DFT results

At the rev-vdW-DF2 level, H2 adsorbed on Mo(321) precovered with 1.8 PhEt per nm² (1.67 nm² cell, PhEt: ethylbenzene) (remark: it may split as it lands) shows a shortest bond from adsorbate H to surface Mo of 1.88 Å and a H-H bond length within the adsorbate of 0.91 Å.